First-principles data

(01-12) InF₃ surface, reaction In* + 3 F* → In vacancy + InF3(g) at a top In atom (originally bonded to 6 F), surface unit cell of 1.17 nm² by RPBE//r2SCAN+rVV10 (remark: not checked against measurements) => etch product desorption energy 3.33 eV
surface-fluorinated α-Al₂O₃(0001), 15.3 F nm⁻², reaction AlCl2* + F* → Al vacancy + AlFCl2(g) at a top Al atom (originally bonded to 3 O and 3 F), surface unit cell of 1.37 nm² by RPBE//r2SCAN+rVV10 (remark: not checked against measurements; a state may be metastable) => etch product desorption energy 0.06 eV
AlF₃ (amorphous), reaction AlBr3* → Al vacancy + AlBr3(g) at a top Al atom (originally bonded to 5 F), surface unit cell of 1.39 nm² by ωB97M-V//r2SCAN+rVV10 (remark: not checked against measurements; a state may be metastable; one site of one small amorphous model) => etch product desorption energy 2.95 eV
GaF₃(01-12) plus one GaF₃ unit, reaction Ga(CH3)* + 2 F* → GaF2(CH3)(g) at the added Ga atom (originally bonded to 6 F), surface unit cell of 2.01 nm² by RPBE//r2SCAN+rVV10 (remark: not checked against measurements) => etch product desorption energy 1.08 eV
(10-14) MgCl₂ surface, reaction Mg(NH2)2* → Mg vacancy + Mg(NH2)2(g) at a top Mg atom (originally bonded to 5 Cl), surface unit cell of 1.56 nm² by r2SCAN+rVV10 (remark: not checked against measurements) => etch product desorption energy 4.39 eV
δ-ZnCl₂(100) surface, reaction Zn(acac)* + Cl* → Zn vacancy + ZnCl(acac)(g) at a top Zn atom (originally bonded to 4 Cl), surface unit cell of 1.82 nm² by ωB97M-V//r2SCAN+rVV10 (remark: not checked against measurements) => etch product desorption energy 2.34 eV
fluorinated (-111) surface of monoclinic HfO₂ with 18.3 F atoms per nm², reaction Hf(OCH3)4* → Hf vacancy + Hf(OCH3)4(g) at a top Hf atom (originally bonded to already come out onto the surface, 6.3 Å from its site, and has 6 F), surface: rebuilt, cell area: 1.31 nm² by rev-vdW-DF2//r2SCAN+rVV10 (remark: not checked against measurements; includes a rearrangement of the surface; the surface has many rebuilt forms, and lower ones may exist; the surface is metastable, as it has a lower form) => etch product desorption energy 3.17 eV
ZnF₂(110) plus one ZnF₂ unit, reaction Zn(CH3)2* → Zn(CH3)2(g) at the added Zn atom (originally bonded to 5 F), surface unit cell of 1.65 nm² by rev-vdW-DF2//r2SCAN+rVV10 (remark: not checked against measurements; a state may be metastable) => etch product desorption energy 0.63 eV
(10-14) CoCl₂ surface, reaction CoH* + Cl* → Co vacancy + CoHCl(g) at a top Co atom (originally bonded to 5 Cl), surface unit cell of 1.49 nm² by ωB97M-V//r2SCAN+rVV10 (remark: not checked against measurements; a structure isn't fully relaxed; another spin state is close in energy) => etch product desorption energy 2.84 eV
(001) SnF₄ surface, reaction Sn(NMe2)2* + 2 F* → Sn vacancy + SnF2(NMe2)2(g) at a top Sn atom (originally bonded to 6 F), surface unit cell of 1.65 nm² by RPBE//r2SCAN+rVV10 (remark: not checked against measurements; a state may be metastable) => etch product desorption energy 0.90 eV
HfF₄(100) plus one HfF₄ unit, reaction HfBr2* + 2 F* → HfF2Br2(g) at the added Hf atom (originally bonded to 6 F), surface unit cell of 1.52 nm² by ωB97M-V//r2SCAN+rVV10 (remark: not checked against measurements) => etch product desorption energy 2.01 eV
a-HfO₂ with 6.7 F/nm², reaction Hf(CO)2* + 4 F* → Hf vacancy + HfF4(CO)2(g) at a top Hf atom (originally bonded to 5 F and 1 O), surface unit cell of 1.19 nm² by ωB97M-V//r2SCAN+rVV10 (remark: not checked against measurements; a state may be metastable; one patch of a glass that a learned potential made; the surface is metastable, as it has a lower form) => etch product desorption energy 4.00 eV
wurtzite-type ZnO(10-10), clean surface, reaction ZnCl2(py)* + 2 H* (on O) → Zn vacancy holding 2 H + ZnCl2(py)(g) (py = pyridine) at a top Zn atom (originally bonded to 3 O), surface unit cell of 1.34 nm² by RPBE//r2SCAN+rVV10 (remark: not checked against measurements; a state may be metastable) => etch product desorption energy 1.03 eV
bare beta-Ga₂O₃(010), reaction GaCl3(NH3)2* + 3 H* (on O) → Ga vacancy holding 3 H + GaCl3(NH3)2(g) at a top Ga atom (originally bonded to 3 O), surface unit cell of 1.37 nm² by r2SCAN+rVV10 (remark: not checked against measurements; a state may be metastable; the surface is metastable, as it has a lower form) => etch product desorption energy 3.46 eV
pristine bixbyite In₂O₃(111) surface, reaction In(CH3COO)3* + 3 H* (on O) → In vacancy holding 3 H + In(CH3COO)3(g) at a top In atom (originally bonded to 5 O), surface unit cell of 1.78 nm² by r2SCAN+rVV10 (remark: not checked against measurements; a state may be metastable) => etch product desorption energy 3.97 eV
(100)-oriented β-ZrF₄ surface, reaction Zr(tfac)* + 3 F* → Zr vacancy + ZrF3(tfac)(g) (tfac = trifluoroacetylacetonate) at a top Zr atom (originally bonded to 6 F), surface unit cell of 1.54 nm² by RPBE//r2SCAN+rVV10 (remark: not checked against measurements) => etch product desorption energy 0.58 eV
β-ZrF₄(100) plus one ZrF₄ formula unit, reaction ZrCl4* → ZrCl4(g) at the added Zr atom (originally bonded to 6 F), surface unit cell of 1.54 nm² by HSE06-D3(BJ)//r2SCAN+rVV10 (remark: not checked against measurements; a state may be metastable) => etch product desorption energy 1.41 eV
NiCl2(10-14) with one added NiCl2 unit, reaction Ni(CH3)2* → Ni(CH3)2(g) at the added Ni atom (originally bonded to 4 Cl), 1.44 nm² cell by RPBE//r2SCAN+rVV10 (remark: not checked against measurements; another spin state is close in energy) => etch product desorption energy 1.05 eV
(0001) LaF₃ surface, reaction La(NMe2)* + 2 F* → La vacancy + LaF2(NMe2)(g) at a top La atom (originally bonded to 9 F), surface unit cell of 1.33 nm² by ωB97M-V//r2SCAN+rVV10 (remark: not checked against measurements) => etch product desorption energy 6.28 eV
bare MgO(100), reaction Mg(hfac)2* + 2 H* (on O) → Mg vacancy holding 2 H + Mg(hfac)2(g) at a top Mg atom (originally bonded to 5 O), 1.41 nm² cell by rev-vdW-DF2//r2SCAN+rVV10 (remark: not checked against measurements; a state may be metastable; crowded by its periodic images) => etch product desorption energy 2.51 eV